Simulation summary

When MgZr2Pt2 in P4/mbm is calculated with DFT (r2SCAN), the Zr NQCC (absolute value) is 25.2 MHz and the highest NQR transition frequency for Zr is 6.82 MHz.